When SrPt2As2 (P21/c) is calculated with DFT-r2SCAN, the enthalpy of formation is -0.85 eV/atom.
When Cs2Pb2O3 (Pmmn) is calculated with r2SCAN+rVV10, the calculated band gap is 1.76 eV.
We ran DFT-r2SCAN on SrMg2Ag (Cmcm) and found that its solar absorptance α_s (flat surface) is 28 %, its −Re(ε)/Im(ε) at a wavelength of 300 nm is 1.44, its 300 nm reflectivity is 61 % and its visible light transmittance of a film 10 nm thick is 26 %.
When Mg2Rh (I4/mmm) is calculated with DFT-r2SCAN, the enthalpy of formation is -0.43 eV/atom.
When Mg2ZnAsN (P4/mmm) is calculated with DFT-r2SCAN, the mean atomic volume is 14.6 Å³ per atom.
We ran DFT-HSE06 on β-CsSnBr3 and found that its calculated band gap is 0.92 eV.
When Zr2Pb2AsS2 (P-3m1) is calculated with r2SCAN+rVV10, the mean atomic volume is 25.0 Å³ per atom.
When YBi2O4I (P4/mmm) is calculated with DFT-r2SCAN, the density is 7.81 g/cm3 and the formation energy with respect to competing phases is -57 meV atom⁻¹.
When RbTa(AsO4)2 (P-3m1) is calculated with DFT-HSE06, the ε_∞ is 2.68, the min ω_opt(Γ) is -82 cm-1 and the highest phonon frequency at Γ with the non-analytical term correction is 1089 cm-1.
When BaBi2 (Fd-3m) is calculated with DFT-r2SCAN, the net magnetization is 0.00 μB per atom.
We ran DFT-r2SCAN on LiB3O5 (I-42d) and found that its calculated min. direct gap is 6.44 eV. Measurements on LiB3O5 (Pna21) find a band gap of 7.78 eV (298 K, direct).
We ran r2SCAN, averaged at 300 K on CaMnZnP2 (P21/m) and found that its average effective mass of holes is 0.50 m_0.